{"formula": "In-O bond breaking in In(OH)₂(H₂O)-OZn(OH)(H₂O)₂ by aqueous HCl, as a cluster model of an oxide of In, Ga, Zn or Sn (IGZO, ITO and the like)", "case": "3 further explicit waters, etchant at 1 mol/L, its parts already together, a path on which the metal first binds the new group", "xc": "LC-ωPBE-D3(BJ)/SMD//B3LYP-D4", "remark": "this method missed its lab check; includes the metal's uptake of water; the metal may hold too few waters; forms with a further bridge, which can be much lower, were left out", "ΔG of the reactant complex vs. separated reactants (25 °C) [kJ/mol]": -63.5, "relative Gibbs energy ΔG of the intermediate (bond uncleaved, incoming non-water group bound to the metal, 25 °C, separated reactants as zero) [kJ/mol]": -79.6, "G_rel(TS2) at 25 °C (In–O bond rupture, isolated reactants = 0) [kJ/mol]": -41.2, "Gibbs free energy of the product complex relative to the separated reactants at 25 °C [kJ/mol]": -64.8}
{"formula": "amorphous indium-zinc oxide (1:5 In:Zn)", "case": "O atom (bonded to 1 In and 2 Zn at 1.94 to 2.15 Å), defect-free, quenched sample 5", "xc": "r2SCAN with semicore states", "remark": "such values missed their lab check; a learned potential made the glass", "electric quadrupole coupling constant C_Q of the O-17 nucleus [MHz]": 2.31}
{"formula": "ferroelectric orthorhombic hafnium(IV) oxide", "case": "Si_Hf center, charge -1, C1 symmetry", "xc": "PBEsol at r2SCAN's lattice", "average Si–O bond length over 3 bonds to the defect Si [Å]": 1.719}
{"formula": "CuAu-I ordered InGaAs2", "sg": "P-4m2", "case": "Ta on Ga's site, net spin 0 μB at charge +2 and 1 μB at charge +1", "xc": "HSE", "remark": "such values missed their lab check", "Franck–Condon shift dFC in charge state +2, from the geometry of charge state +1 [eV]": 0.13, "Huang–Rhys factor on the q = +2 potential energy surface, starting from the q = +1 structure": 6.0, "ħω_eff, charge state q = +2, along the +2/+1 configuration coordinate [meV]": 20, "Franck–Condon shift dFC in charge state +1, from the geometry of charge state +2 [eV]": 0.13, "Huang–Rhys factor on the q = +1 potential energy surface, starting from the q = +2 structure": 5.8, "ħω_eff, charge state q = +1, along the +2/+1 configuration coordinate [meV]": 21}
{"formula": "As_Se defect in a free-standing 1T-SnSe₂ monolayer", "xc": "HSE", "remark": "the same atoms are lower as another defect; one charge is never the lowest in HSE06 (negative U); such values missed their lab check", "trap level Et − Ev (+1/0) [eV]": 1.15, "trap depth Ec − Et (+1/0) [eV]": 0.38, "(+1/0) transition level referenced to vacuum [eV]": -5.43}
{"formula": "(CH3)3CNH2 adsorbed on Rh(111) precovered with 3.0 PF3 per nm²", "case": "1.01 nm² cell", "xc": "RPBE//rev-vdW-DF2", "remark": "the same calculation in rev-vdW-DF2 missed its lab check on clean surfaces", "surface binding energy of the adsorbate, Eb (negative if bound) [eV]": -0.27, "change in adsorption energy relative to the clean surface (positive = weaker binding) [eV]": 0.05}
{"formula": "reactant complex (RC) for the ligand-exchange reaction PtF₆ + Ga(CH₃)₃ → Pt(CH₃)F₅ + Ga(CH₃)₂F in the gas phase", "case": "triplet", "xc": "ωB97X-D3(BJ)", "gallium–fluorine distance for the bond that the reaction forms [Å]": 2.02, "Mayer bond order of the new Ga–F bond made by the reaction": 0.39}
{"formula": "aqueous-phase hydrolysis of the Zn-S linkage by H₃O⁺ in the Zn(OH)(H₂O)₂-SH cluster representing ZnS", "case": "3 further explicit waters, etchant at 1 mol/L, hydrolysis", "xc": "ωB97M-V/SMD//B3LYP-D4", "remark": "this method missed its lab check; includes the metal's uptake of water; the metal may hold too few waters", "ΔE_elec of the reactant complex vs. separated reactants [kJ/mol]": -124.0, "ΔE‡ for Zn–S cleavage relative to separated reactants [kJ/mol]": -69.0, "product complex (PC) electronic energy relative to infinitely separated reactants [kJ/mol]": -80.1}
{"formula": "amorphous 1:3:2 indium-gallium-zinc oxide", "case": "O atom (bonded to 2 Ga and 1 Zn; 3.37 Å from the defect) at interstitial H (charge +1; as a hydroxyl; nearest metals Zn at 2.3 Å, In at 2.6 Å, Ga at 2.8 Å, Zn at 2.9 Å and Ga at 2.9 Å)", "xc": "r²SCAN", "remark": "such values missed their lab check; a learned potential made the glass; includes a lasting rearrangement of the glass", "electric quadrupole coupling constant C_Q of the O-17 nucleus [MHz]": -5.36, "ηQ": 0.61}
{"formula": "corundum (aluminum(III) oxide)", "case": "Cl_O-N_O associate, charge +1, spin 1/2, about C1 symmetry, nucleus: N with 4 Al at 1.91 to 2.02 Å, part of the defect and with the most spin", "xc": "DD-PBE0 on HSE06 geometries", "a_iso(¹⁴N) [MHz]": 23.7, "¹⁴N anisotropic hyperfine constant b (A∥ = a + 2b) [MHz]": 39.1, "CQ(¹⁴N) [MHz]": 5.82, "atomic spin population (Voronoi partitioning) [electrons]": 0.827}
{"formula": "amorphous 3:1:1 indium-gallium-zinc oxide", "case": "Ga atom (bonded to 4 O; to 6 O without the defect; 2.65 Å from the defect) at interstitial H (charge -1; as a hydroxyl; nearest metals Ga at 2.5 Å, In at 2.6 Å, In at 2.6 Å, Ga at 2.6 Å and In at 3.1 Å)", "xc": "r²SCAN", "remark": "not checked against measurements; a learned potential made the glass; metals trap two of the electrons, and in HSE06 such forms are almost never as stable as charge +1; without the cell's charged background, about 0.2 eV higher per unit of positive charge; with the core hole its sign may differ", "Ga 1s binding energy shift in the initial-state approximation, relative to the Ga mean in the pristine film [eV]": 0.08, "Ga 1s binding energy shift in the initial-state approximation, relative to the same atom without the defect [eV]": 0.40}
{"formula": "3C-carborundum", "case": "Mg_C center, charge +4, Mg relaxed off the site, like an interstitial beside a vacancy", "xc": "r2SCAN + T-matrix", "remark": "not checked against measurements; the defect's scattering is probably a little low; a charged defect's resonance can depend on the cell's size", "lowest phonon scattering resonance frequency (sharp or broad) from phase-shift analysis [THz]": 4.4}
{"formula": "vacancy on an O site near the interface of SiO₂ with polar-face 4H-SiC (structure model 3)", "case": "2.7 Å into the amorphous SiO2 from interface 1, the Si face, (0001), of 4H-SiC against SiO2, at a site bonded to 2 Si", "xc": "HSE", "remark": "one site in one model; this method missed its lab check", "(+2/0) charge transition level above the VBM of 4H-SiC [eV]": 0.67, "E_CBM − ε(+2/0) in 4H-SiC [eV]": 2.47, "ε(+2/0) − E_VBM, a-SiO₂ [eV]": 3.27, "EC − Et (+2/0, a-SiO₂) [eV]": 4.21}
{"formula": "HfSiO4", "sg": "I41/amd", "case": "Si on Hf's site next to interstitial H, in its lowest form at each charge", "xc": "r²SCAN", "remark": "not checked against measurements", "minimum eigenvalue of the elastic dipole tensor P(q = +1), electron chemical potential at the VBM (positive for a defect that expands the host) [eV]": -19.7, "intermediate principal double-force moment of the defect (elastic dipole, positive = expansive), charge +1, Fermi level at the top of the valence band [eV]": -8.8, "P1 in the +1 charge state for EF = Ev (elastic dipole principal values ordered P1 ≥ P2 ≥ P3, positive for dilatation of the crystal) [eV]": 10.6}
{"formula": "tungsten silicide", "sg": "I4/mmm, no. 139", "case": "H bound to the W vacancy, H next to 1 Si", "xc": "r²SCAN", "remark": "not checked against measurements", "binding energy Eb between the vacancy and the H interstitial (zero-point vibrations omitted, positive if binding is favourable) [eV]": 0.77, "ZPE-corrected binding energy of interstitial hydrogen to the vacancy (positive for attraction) [eV]": 0.80}
{"formula": "a free-standing (100) film of 5 cation layers cut from non-polar orthorhombic (Pbcn) Hf0.5Zr0.5O2", "case": "indexed on a 4.9 × 5.7 × 5.2 Å cell, Hf and Zr in alternate planes, bare", "xc": "r2SCAN on r2SCAN+rVV10 geometries", "remark": "not checked against measurements; it may have no barrier to the lower form; only metastable", "surface formation energy (mean of both faces) [J m⁻²]": 2.0, "energy measured from that of the bulk P21/c monoclinic structure [meV per cation]": 860.9, "unsigned vacuum potential jump ΔV_vac between opposite faces [eV]": 0.00}